Calculated properties

formula & symmetry & theory & result \\
\hline
AgGa2SbTe2 & I-4m2 & PBEsol & shear modulus (VRH average) 19.82 GPa; Hill Young's modulus E$_H$ 52.42 GPa; elastic modulus C$_{11}$ 77.27 GPa; elastic modulus C$_{12}$ 28.27 GPa; elastic modulus C$_{13}$ 40.51 GPa; elastic modulus C$_{33}$ 69.62 GPa \\
Ti$_4$Al$_3$ & I4/mmm & PET-OMat-S (machine-learned potential) & shear modulus (VRH average) 35.20 GPa; Hill Young's modulus E$_H$ 94.55 GPa; elastic modulus C$_{11}$ 171.5 GPa; elastic modulus C$_{12}$ 41.66 GPa; elastic modulus C$_{13}$ 89.79 GPa; elastic modulus C$_{33}$ 118.0 GPa \\
Rb$_2$AcYSe$_4$ & P2/m & SevenNet-l3i5 (machine-learned potential) & shear modulus (VRH average) 16.36 GPa; Hill Young's modulus E$_H$ 41.31 GPa; Hill-averaged Poisson ratio 0.262; polycrystalline longitudinal sound velocity 3.232 km/s; polycrystalline transverse sound velocity 1.835 km/s; Debye temperature from elastic constants 186.9 K \\
LiTaOsSn & F$\bar{4}$3m & PET-OMat-S (machine-learned potential) & shear modulus (VRH average) 82.66 GPa; Hill Young's modulus E$_H$ 214.6 GPa; elastic modulus C$_{11}$ 252.7 GPa; elastic modulus C$_{12}$ 139.6 GPa; elastic modulus C$_{44}$ 106.6 GPa; Hill-averaged Poisson ratio 0.298 \\
LiSbSe$_2$ & R$\bar{3}$m & PET-OMat-S+D3(BJ) (machine-learned potential) & shear modulus (VRH average) 26.30 GPa; Hill Young's modulus E$_H$ 66.24 GPa; elastic modulus C$_{11}$ 86.33 GPa; elastic modulus C$_{12}$ 29.25 GPa; elastic modulus C$_{13}$ 29.31 GPa; elastic modulus C$_{33}$ 66.89 GPa \\
Gd$_3$NiAg$_2$ & P4/mmm & MACE-MPA-0 (machine-learned potential) & shear modulus (VRH average) 24.52 GPa; Hill Young's modulus E$_H$ 65.34 GPa; elastic modulus C$_{11}$ 98.92 GPa; elastic modulus C$_{12}$ 45.30 GPa; elastic modulus C$_{13}$ 51.26 GPa; elastic modulus C$_{33}$ 91.08 GPa \\
PbCdSSe & P3m1 & PET-OMAD-S (machine-learned potential) & shear modulus (VRH average) 16.45 GPa; Hill Young's modulus E$_H$ 44.02 GPa; elastic modulus C$_{11}$ 71.18 GPa; elastic modulus C$_{12}$ 31.49 GPa; elastic modulus C$_{13}$ 32.95 GPa; elastic modulus C$_{33}$ 70.87 GPa \\
Ir$_4$Pd$_2$In$_5$Ga & I4/mmm & PET-OMAD-S (machine-learned potential) & shear modulus (VRH average) 56.40 GPa; Hill Young's modulus E$_H$ 152.1 GPa; ω$_{max}$(Γ) of the simulation cell 212.3 cm^-1; enthalpy of mixing ΔH$_{mix}$ from the P4/mmm end members Ir$_2$PdGa$_3$ and Ir$_2$PdIn$_3$ 7.027 meV atom⁻¹; Hill-averaged Poisson ratio 0.348; polycrystalline longitudinal sound velocity 4.192 km/s \\
TlPS2Se2 & P1 & PBEsol & shear modulus (VRH average) 10.25 GPa; Hill Young's modulus E$_H$ 26.04 GPa; Hill-averaged Poisson ratio 0.270; polycrystalline longitudinal sound velocity 2.596 km/s; polycrystalline transverse sound velocity 1.457 km/s \\
LiBa$_2$AgBr$_6$ & R3 & PBEsol & shear modulus (VRH average) 5.09 GPa; Hill Young's modulus E$_H$ 13.90 GPa; elastic modulus C$_{11}$ 33.56 GPa; elastic modulus C$_{12}$ 23.45 GPa; elastic modulus C$_{13}$ 14.42 GPa \\
ZnCN$_2$ & R$\bar{3}$m & LDA & shear modulus (VRH average) 32.10 GPa; Hill Young's modulus E$_H$ 89.58 GPa; elastic modulus C$_{11}$ 184.7 GPa; elastic modulus C$_{12}$ 77.38 GPa; elastic modulus C$_{13}$ 103.0 GPa \\
Y$_2$HfN$_3$ & P$\bar{3}$m1 & PET-OMAD-S (machine-learned potential) & shear modulus (VRH average) 137.0 GPa; Hill Young's modulus E$_H$ 333.9 GPa; elastic modulus C$_{11}$ 371.7 GPa; elastic modulus C$_{12}$ 97.73 GPa; elastic modulus C$_{13}$ 120.6 GPa; elastic modulus C$_{33}$ 357.9 GPa \\
Al$_5$P$_2$Sb$_2$As & P1 & PET-MAD-S 1.6 (machine-learned potential) & shear modulus (VRH average) 37.12 GPa; Hill Young's modulus E$_H$ 93.23 GPa; ω$_{max}$(Γ) of the simulation cell 399.8 cm^-1; enthalpy of mixing ΔH$_{mix}$ from the C2 end members Al$_5$P$_2$As$_3$ and Al$_5$P$_2$Sb$_3$ 12.30 meV atom⁻¹; Hill-averaged Poisson ratio 0.256; estimated Vickers hardness (empirical correlation) 5.606 GPa \\
Al$_2$ZnSnN$_4$ & Pm & MACE-MPA-0+D3(BJ) (machine-learned potential) & shear modulus (VRH average) 79.93 GPa; Hill Young's modulus E$_H$ 208.5 GPa; Hill-averaged Poisson ratio 0.304; polycrystalline longitudinal sound velocity 7.504 km/s; polycrystalline transverse sound velocity 3.981 km/s; Debye temperature from elastic constants 576.9 K \\
ilmenite-type MgTiO$_3$ & - & r2SCAN & shear modulus (VRH average) 97.23 GPa; Hill Young's modulus E$_H$ 247.8 GPa; elastic modulus C$_{11}$ 349.1 GPa; elastic modulus C$_{12}$ 147.5 GPa; elastic modulus C$_{13}$ 95.68 GPa; elastic modulus C$_{33}$ 289.6 GPa \\
ZrPt$_2$S$_5$Se & P3m1 & rVV10 & shear modulus (VRH average) 31.74 GPa; Hill Young's modulus E$_H$ 78.03 GPa; elastic modulus C$_{11}$ 162.1 GPa; elastic modulus C$_{12}$ 43.61 GPa; elastic modulus C$_{13}$ 21.59 GPa \\
Lu2FeZnO6 & R-3 & MACE-MPA-0 (machine-learned potential) & shear modulus (VRH average) 42.34 GPa; Hill Young's modulus E$_H$ 112.9 GPa; elastic modulus C$_{11}$ 225.1 GPa; elastic modulus C$_{12}$ 130.7 GPa; elastic modulus C$_{13}$ 54.69 GPa; elastic modulus C$_{33}$ 142.4 GPa \\
orthorhombic KRb3Br2Cl2F4 & #38 & PBEsol & shear modulus (VRH average) 8.26 GPa; Hill Young's modulus E$_H$ 21.92 GPa; ω$_{max}$(Γ) of the simulation cell 359.6 cm^-1; enthalpy of mixing ΔH$_{mix}$ from the Amm2 end members KRb$_3$Cl$_4$F$_4$ and KRb$_3$Br$_4$F$_4$ -4.834 meV atom⁻¹; Hill-averaged Poisson ratio 0.327; polycrystalline longitudinal sound velocity 3.086 km/s \\
NaLiPdF$_6$ & P312 & SevenNet-0 (machine-learned potential) & shear modulus (VRH average) 14.97 GPa; Hill Young's modulus E$_H$ 38.87 GPa; elastic modulus C$_{11}$ 61.02 GPa; elastic modulus C$_{12}$ 28.87 GPa; elastic modulus C$_{13}$ 20.71 GPa; elastic modulus C$_{33}$ 38.27 GPa \\
HfPd2O6 & P-31m & MACE-MPA-0 (machine-learned potential) & shear modulus (VRH average) 79.47 GPa; Hill Young's modulus E$_H$ 210.3 GPa; elastic modulus C$_{11}$ 310.8 GPa; elastic modulus C$_{12}$ 156.3 GPa; elastic modulus C$_{13}$ 160.6 GPa; elastic modulus C$_{33}$ 226.8 GPa \\
Cd$_3$Hg$_2$S$_2$Te$_3$ & Imm2 & Stillinger-Weber (force field) & shear modulus (VRH average) 21.95 GPa; Hill Young's modulus E$_H$ 57.23 GPa; Hill-averaged Poisson ratio 0.304; polycrystalline longitudinal sound velocity 3.443 km/s; polycrystalline transverse sound velocity 1.828 km/s; Debye temperature from elastic constants 195.8 K \\
Pd$_3$PtTe$_4$ & C2/m & PET-MAD-S 1.6 (machine-learned potential) & shear modulus (VRH average) 11.69 GPa; Hill Young's modulus E$_H$ 33.65 GPa; ω$_{max}$(Γ) of the simulation cell 153.5 cm^-1; enthalpy of mixing ΔH$_{mix}$ from the P63/mmc end members PdTe and PtTe -7.719 meV atom⁻¹; Hill-averaged Poisson ratio 0.440; polycrystalline longitudinal sound velocity 3.360 km/s \\
Zr$_2$CoAl$_8$ & P4/mmm & MACE-MPA-0 (machine-learned potential) & shear modulus (VRH average) 78.93 GPa; Hill Young's modulus E$_H$ 194.5 GPa; elastic modulus C$_{11}$ 211.4 GPa; elastic modulus C$_{12}$ 70.23 GPa; elastic modulus C$_{13}$ 76.38 GPa; elastic modulus C$_{33}$ 221.2 GPa \\
Lu$_2$BrClI$_4$ & Pm & HSE06+D3(BJ) & shear modulus (VRH average) 9.22 GPa; Hill Young's modulus E$_H$ 23.56 GPa; ω$_{max}$(Γ) of the simulation cell 223.7 cm^-1; enthalpy of mixing ΔH$_{mix}$ from the P21/m end members LuBrI$_2$ and LuClI$_2$ 3.982 meV atom⁻¹; Hill-averaged Poisson ratio 0.278 \\